Calculated properties

Task: estimate the r2SCAN result for ZnSnTeO6 in P-31c, trigonal.
Answer: zinc electric field gradient (V_zz) 0.34 ×10²¹ V/m², η of the EFG at Zn 0.00, size of the Zn NMR quadrupolar coupling C_Q 0.989 MHz, frequency of the uppermost Zn NQR line 0.297 MHz, tin electric field gradient (V_zz) 7.83 ×10²¹ V/m² and η of the EFG at Sn 0.00

Task: estimate the r2SCAN+rVV10 result for Y8AsTe3S3 in R-3m, rhombohedral.
Answer: sulfur electric field gradient (V_zz) 0.39 ×10²¹ V/m², η of the EFG at S 0.10, size of the S NMR quadrupolar coupling C_Q 0.650 MHz and frequency of the uppermost S NQR line 0.325 MHz